Computed values

At the r²SCAN level, the (100) surface of MoCo3 [Pmmn] (4.0 Å film) (remark: doubtful) shows a net moment of 0.79 μB per atom. At the LDA level, BrMnSbSe2 [Pnma] (remark: not the ground state) shows a net moment of 1.00 μB per atom. At the r2SCAN+rVV10 level, the (010) surface of double perovskite Ca2FeOsO6 [P21/c] (8.3 Å film) (remark: doubtful: the run may have ended in a false, metastable or unconverged electronic or spin state) shows a net moment of 0.78 μB per atom. At the HSEsol level, the CoIrRu2(11-20) surface [P-6m2] (5.3-Å-thick slab) shows a net moment of 1.22 μB per atom. At the r2SCAN+SOC level, SmTe2Tl [R-3m] shows a net moment of 1.32 μB per atom. According to HSE03, the (110) surface of Ca2Ru3O8 [C2/m] (5.0 Å film) has a net moment of 0.15 μB per atom. At the HSEsol level, the Co6NiPd(11-20) surface [P3m1] (6.3-Å-thick slab) (remark: doubtful: the cells may be in different spin or electronic states, so their differences needn't come from the stated change) shows a net moment of 1.67 μB per atom. At the GGA-PBEsol level, the CoIr2(100) surface [C2/m] (9.3-Å-thick slab) shows a net moment of 0.63 μB per atom.